Computed values

crystal & symmetry & case & method & result & experimental value \\
\hline
ZnGa2Te3Se & P1, no. 1 & n-type carriers & r2SCAN + SOC & Seebeck coefficient α for a doping density of 1e+18/cm³ at 900 K -530 μV/K; Seebeck coefficient α for a doping density of 1e+19/cm³ at 900 K -341 μV/K; Seebeck coefficient α for a doping density of 1e+20/cm³ at 900 K -196 μV/K; Seebeck coefficient α for a doping density of 1e+21/cm³ at 900 K -100 μV/K & - \\
rock-salt zinc oxide & - & - & r2SCAN & single-axis r.m.s. amplitude of vibration of O at 0 K 5.6 pm; single-axis r.m.s. amplitude of vibration of O at 300 K 7.7 pm; single-axis r.m.s. amplitude of vibration of Zn at 0 K 4.0 pm; single-axis r.m.s. amplitude of vibration of Zn at 300 K 7.2 pm & - \\
TlTbS2 & R-3m, no. 166 & - & r2SCAN + SOC & intrinsic σ/τ along the a axis at 900 K 0.00016 ×10¹⁸ per Ω m s; σc/τ (undoped, 900 K) 0.00033 ×10¹⁸ per Ω m s & - \\
Zr3Ni20B6 & Fm-3m & - & r2SCAN & highest phonon frequency ω_max 533 cm-1; mean vibrational frequency 263 cm-1; Debye temperature from the mean lattice vibrational frequency 505 K; width of the largest phonon bandgap 127 cm-1; ZPE 48.9 meV per atom; constant-volume specific heat (Cv, 298 K) 0.411 J/g·K & - \\
YNiPb & Pnma, no. 62 & - & r2SCAN & average on-site force constant of Y 88 N/m; average on-site force constant of Ni 73 N/m; average on-site force constant of Pb 137 N/m & - \\
CrSnO4 & C2/m, no. 12 & - & r2SCAN+U & vibrational free energy at 50 K 74 meV per atom; vibrational free energy at 100 K 73 meV per atom; vibrational free energy at 200 K 67 meV per atom; vibrational free energy at 298 K 54 meV per atom; vibrational free energy at 600 K -21 meV per atom; vibrational free energy at 1000 K -175 meV per atom & - \\
Ti2ZnN MAX phase & - & - & r2SCAN & superconducting gap Δ 0.12 meV; relative spread of the superconducting gap 220 %; London penetration depth λL 65 nm; coherence length ξ 470 nm; phonon-enhanced Sommerfeld coefficient 6.3 mJ/(K² mol of formula units); N(EF) for both spins 0.46 per eV per atom & - \\
MnZr(BO3)2 & R-3, no. 148 & 300 K & r2SCAN+U & κL,a 7.2 W/mK; lattice thermal conductivity along the b axis 7.2 W/mK; lattice thermal conductivity along the c axis 5.2 W/mK & - \\
sarcopside-type ferrous phosphate & - & - & HSE06 & high-frequency dielectric constant ε∞ 3.01; n 1.73; double refraction 0.068; sub-gap reflectivity R 0.072; high-frequency polarizability α∞ 14.5 Å³ per formula unit & refractive index = 1.675 (sarcopside, at 589 nm, least principal value, natural mineral) \\
strontium metasilicate (SrSiO3) & Pna21, no. 33 & 600 K & r2SCAN & phonon frequency below which 50% of the heat is carried for a grain size of 100 nm 58 cm-1; phonon frequency below which 90% of the heat is carried for a grain size of 100 nm 505 cm-1 & - \\
SrAl2P2 & P63/mmc & at 300 K & r2SCAN & phonon frequency below which 50% of the heat is carried for a grain size of 100 nm 120 cm-1; phonon frequency below which 90% of the heat is carried for a grain size of 100 nm 268 cm-1 & - \\
Au3P11 & Cm, no. 8 & hole transport & HSE06 + SOC & maximum S²σ/τ at 600 K for abs(S) ≥ 100 μV/K 7.2 ×10¹⁰ W/(m K² s); maximum S²σ/τ at 900 K for abs(S) ≥ 100 μV/K 14 ×10¹⁰ W/(m K² s) & - \\